r²SCAN run on intermetallic SrAu2GaSn [P4/nmm] finished: 400–700 nm absorption cross section per volume of a sphere in water in the small-particle limit = 22 μm²/μm³, 700–1350 nm absorption cross section per volume of a sphere in water in the small-particle limit = 4.3 μm²/μm³
r²SCAN run on V2Co2Ir2ZnAl [P-4m2] finished: net magnetization = 0.00 μ_B/atom
r²SCAN run on Sr6ZrO8 (strontium zirconium oxide) [Fm-3m] finished: electron density-of-states effective mass = 0.69 m_0, electron effective density of states (Nc) at room temperature = 1.4e+19 per cm³, CB1–CB2 separation = 0.02 eV, hole effective mass mh* = 2.2 m_0, hole DOS mass mdh = 11 m_0, NV (300 K) = 9.1e+20 per cm³
r²SCAN run on SrPaS3 (strontium protactinium sulfide) [Pnma] finished: E_above_hull = 16 meV per atom, atomisation energy per atom = 5.55 eV/atom, ρ_calc = 5.53 g/cc